amorphous In-Ga-Zn-O (In:Ga:Zn = 1:3:2), O atom (bonded to 2 In and 1 Ga; 3.19 Å from the defect) at an O vacancy holding one H (charge -1; as H on metal; the missing O was bonded to 1 In, 1 Ga and 1 Zn; nearest metals Zn at 1.5 Å, Ga at 1.6 Å, In at 2.4 Å, Ga at 3.1 Å and Zn at 3.3 Å) by r²SCAN (remark: such values missed their lab check; a learned potential made the glass; the structure isn't a minimum in HSE06; metals trap two of the electrons, and in HSE06 such forms are almost never as stable as charge +1) => ¹⁷O QCC (C_Q) 5.02 MHz, EFG asymmetry parameter η 0.57
the gas-phase reaction HfCpCl3 + cyclo[OSiH2OSiH2OSiH2OSiH2] → Hf(OSiH2OSiH2OSiH2OSiH2(cyclo[CHCHCHCHCH]))Cl3, second reactant: a molecular model of a siloxane ring of four Si; surface modeled: silica by r2SCAN-D4//ωB97X-D3(BJ) (remark: not checked against measurements; the new group bends back onto the metal, which a surface may not allow) => 298 K reaction enthalpy 54.1 kJ mol⁻¹
gas-phase ion-pair process e⁻ + SiOCl(OH) → SiOCl⁺ + OH⁻ + e⁻ by PBE0-D3(BJ)//ωB97X-D3(BJ) (remark: not checked against measurements) => thermochemical threshold Eth(0 K) 12.90 eV
*CH₂CH₂OH → *CH₂CHOH + *H over Co(0001) by rev-vdW-DF2 (remark: this method missed its lab check) => forward activation barrier from the adsorbed reactant 0.36 eV
one Ag atom on free-standing monolayer 1H-WSe2 with two Se vacancies, one in each face and as close as they can be by RPBE on r2SCAN+rVV10 geometries (remark: not checked against measurements) => through-plane migration barrier across the sheet from the landing site 3.58 eV
TiO₂ in its rutile form, (100) film at +2% biaxial strain, space group Pnn2, the ideal rutile cell's axes by LDA (remark: not checked against measurements) => a 4.437 Å, unit-cell dimension b 4.643 Å, length of lattice vector c 2.977 Å, V_cell/Z 30.66 Å³
polar orthorhombic (Pca21) HfO2 with Yb on 6.25% of the cation sites and compensating vacancies on 1.56% of the O sites, stress-free, one quasi-random Hf30Yb2O63 cell, uniform polarization reversal through the tetragonal structure by r²SCAN (remark: not checked against measurements; the tetragonal structure is distorted) => switching barrier Eb 70.2 meV per formula unit, energy difference between the reversed and initial states at fixed dopant positions 12.7 meV per formula unit, Ps = ΔP/2 along the c axis 47.9 μC cm⁻²
layer of adsorbed N(CH₃)₂ on silicon-terminated NbSi₂ (101̄2), simulation cell of 1.53 nm² in the surface plane by optB88-vdW//rev-vdW-DF2 (remark: not checked against measurements; the surface itself rearranges; a forced packing, past saturation) => Ē_f per adsorbate (θ = 6.5 nm⁻², zero of energy: CH₄(g), NH₃(g), H₂(g)) 1.69 eV, Ē_f per adsorbate (θ = 7.2 nm⁻², zero of energy: CH₄(g), NH₃(g), H₂(g)) 2.10 eV
gas-phase CrI₂ fragmenting into CrI and atomic iodine by ωB97M-V//ωB97X-D3(BJ) (remark: not checked against measurements) => BDE at 0 K 2.33 eV
the gas-phase dissociative electron attachment e⁻ + CHBr2 → CBr2⁻ + H by B2GP-PLYP-D3(BJ)//ωB97X-D3(BJ) (remark: not checked against measurements) => thermochemical threshold Eth(0 K) 1.79 eV
Mo2CoB2 (Immm), (011) top surface, current along [100], single crystal with fully diffuse surfaces by r2SCAN + a Boltzmann size-effect model (remark: not checked against measurements; its bulk resistivity comes from a calculation that missed its lab check) => thin-film resistivity at 295 K and 5 nm thickness 31.4 micro-ohm cm, thin-film resistivity at 295 K and 10 nm thickness 25.8 micro-ohm cm, thin-film resistivity at 295 K and 20 nm thickness 23.0 micro-ohm cm
m-HfO₂, H-H pair (Hᵢ–Hᵢ), charge 0, C1 symmetry, local vibrational mode: the 2nd highest of 4, a rattling of H2 mixed with its rotation, which is far from harmonic by r²SCAN => fraction of the mode's kinetic energy on the other of the two defect H atoms 0.96, kinetic energy distribution (KED) fraction for one of the two H atoms in the defect 0.03